First-principles data

According to LAK on r²SCAN geometries, an O atom (neighbours Ga at 1.80 Å (which has 4 O), Ga at 1.91 Å (5 O), Ga at 1.96 Å (4 O); 2.47 Å from the defect) at an O vacancy holding two H (charge 0; as two H on metals; the missing O was bonded to 2 Ga and 1 Zn; nearest metals Ga at 1.7 Å, Zn at 1.8 Å, Ga at 2.1 Å, Ga at 3.0 Å and Ga at 3.3 Å) in amorphous Ga-Zn mixed oxide with a molar Ga-to-Zn ratio of 2:1 (remark: such values missed their lab check; a learned potential made the glass) has a quadrupole coupling C_Q of ¹⁷O of 4.91 MHz and a field-gradient asymmetry η of 0.61.
At the r²SCAN level, an O atom (bonded to 2 Ga and 1 Zn; 3.01 Å from the defect) at an O vacancy holding two H (charge +2; as one H on metal and a hydroxyl; the missing O was bonded to 2 Ga and 1 Zn; nearest metals Zn at 1.7 Å, Ga at 1.8 Å, Ga at 3.0 Å, Ga at 3.1 Å and Ga at 3.6 Å) in amorphous Ga-Zn mixed oxide with a molar Ga-to-Zn ratio of 1:1 (remark: such values missed their lab check; a learned potential made the glass; includes a lasting rearrangement of the glass) shows a quadrupole coupling C_Q of ¹⁷O of 4.93 MHz and a field-gradient asymmetry η of 0.09.
At the r²SCAN with semicore states level, an O atom (bonded to 1 In and 2 Ga at 1.89 to 2.13 Å) in amorphous In-Ga mixed oxide with a molar In-to-Ga ratio of 1:5 (defect-free, melt-quenched sample 7) (remark: such values missed their lab check; a learned potential made the glass) shows a quadrupole coupling C_Q of ¹⁷O of 5.61 MHz.
At the r²SCAN level, an O atom (bonded to 4 In; 2.82 Å from the defect) at an O vacancy holding one H (charge -1; as H on metal; the missing O was bonded to 2 In and 2 Ga; nearest metals In at 1.9 Å, Ga at 1.9 Å, Ga at 2.1 Å, In at 2.6 Å and Ga at 3.5 Å) in amorphous In-Ga mixed oxide with a molar In-to-Ga ratio of 2:1 (remark: such values missed their lab check; a learned potential made the glass; metals trap two of the electrons, and in HSE06 such forms are almost never as stable as charge +1) shows a quadrupole coupling C_Q of ¹⁷O of -2.06 MHz and a field-gradient asymmetry η of 0.45.
According to HSE06 on r²SCAN geometries, an O atom (bonded to 3 Ga; 2.49 Å from the defect) at interstitial H (charge -1; as H on metal; nearest metals Ga at 1.7 Å, In at 1.9 Å, Ga at 2.9 Å, Ga at 3.0 Å and In at 3.5 Å) in amorphous In-Ga oxide (In:Ga = 1:1) (remark: such values missed their lab check; a learned potential made the glass; usually not the lowest form at this charge) has a quadrupole coupling C_Q of ¹⁷O of 5.11 MHz.
At the r²SCAN level, an O atom (bonded to 1 In, 2 Ga and 1 Zn; 2.86 Å from the defect) at interstitial H (charge -1; as a hydroxyl; nearest metals Ga at 2.3 Å, In at 2.8 Å, In at 2.8 Å, In at 2.9 Å and Ga at 2.9 Å) in amorphous In-Ga-Zn oxide (In:Ga:Zn = 2:3:1) (remark: such values missed their lab check; a learned potential made the glass; metals trap two of the electrons, and in HSE06 such forms are almost never as stable as charge +1; includes a lasting rearrangement of the glass) shows a quadrupole coupling C_Q of ¹⁷O of 2.82 MHz and a field-gradient asymmetry η of 0.35.
According to HSE06 on r²SCAN geometries, an O atom (bonded to 2 Ga and 1 Zn; 3.10 Å from the defect) at interstitial H (charge -1; as H on metal; nearest metals Ga at 1.6 Å, Ga at 2.7 Å, Zn at 2.7 Å, Zn at 3.0 Å and Zn at 3.3 Å) in amorphous In-Ga-Zn oxide (In:Ga:Zn = 1:2:1) (remark: such values missed their lab check; a learned potential made the glass; usually not the lowest form at this charge) has a quadrupole coupling C_Q of ¹⁷O of 5.27 MHz.
According to r²SCAN, an O atom (bonded to 1 In and 3 Zn; 3.62 Å from the defect) at an O vacancy (charge 0; the missing O was bonded to 4 Zn; nearest metals Zn at 1.6 Å, Zn at 1.8 Å, Zn at 1.8 Å, Zn at 2.2 Å and Zn at 2.7 Å) in amorphous In-Zn mixed oxide with a molar In-to-Zn ratio of 1:5 (remark: such values missed their lab check; a learned potential made the glass; it may ionize in a larger cell) has a quadrupole coupling C_Q of ¹⁷O of 2.54 MHz and a field-gradient asymmetry η of 0.71.
At the LAK on r²SCAN geometries level, an O atom (bonded to 2 Ga and 1 Zn; 2.69 Å from the defect) at an O vacancy holding one H (charge -1; as H on metal; the missing O was bonded to 2 Ga and 1 Zn; nearest metals Ga at 1.6 Å, Ga at 1.6 Å, Zn at 2.3 Å, Ga at 2.9 Å and Ga at 3.1 Å) in amorphous Ga-Zn mixed oxide with a molar Ga-to-Zn ratio of 5:1 (remark: such values missed their lab check; a learned potential made the glass; metals trap two of the electrons) shows a quadrupole coupling C_Q of ¹⁷O of 5.32 MHz.
According to LAK on r²SCAN geometries, an O atom (bonded to 2 Ga and 1 Zn; 3.57 Å from the defect) at interstitial H (charge -1; as H on metal; nearest metals Zn at 1.6 Å, Zn at 1.8 Å, Zn at 2.6 Å, Ga at 2.9 Å and Ga at 3.4 Å) in a-In–Ga–Zn–O with cation ratio In:Ga:Zn = 1:3:6 (remark: such values missed their lab check; a learned potential made the glass; usually not the lowest form at this charge; includes a lasting rearrangement of the glass) has a quadrupole coupling C_Q of ¹⁷O of 5.13 MHz.
According to LAK on r²SCAN geometries, an O atom (bonded to 3 In and 1 Zn; 3.39 Å from the defect) at an O vacancy holding one H (charge -1; as H on metal; the missing O was bonded to 1 In, 1 Ga and 2 Zn; nearest metals Ga at 1.5 Å, Zn at 1.9 Å, In at 2.0 Å, Zn at 2.7 Å and Zn at 2.8 Å) in a-In–Ga–Zn–O with cation ratio In:Ga:Zn = 5:1:6 (remark: such values missed their lab check; a learned potential made the glass; it may ionize in a larger cell; metals trap two of the electrons, and in HSE06 such forms are almost never as stable as charge +1) has a quadrupole coupling C_Q of ¹⁷O of 2.51 MHz.
At the HSE06 on r²SCAN geometries level, an O atom (bonded to 4 Zn; 3.05 Å from the defect) at an O vacancy holding one H (charge +1; as H on metal; the missing O was bonded to 1 Ga and 3 Zn; nearest metals Zn at 1.9 Å, Ga at 2.0 Å, Zn at 2.0 Å, Zn at 2.4 Å and Zn at 3.1 Å) in amorphous Ga-Zn mixed oxide with a molar Ga-to-Zn ratio of 1:5 (remark: such values missed their lab check; a learned potential made the glass) shows a quadrupole coupling C_Q of ¹⁷O of -1.85 MHz.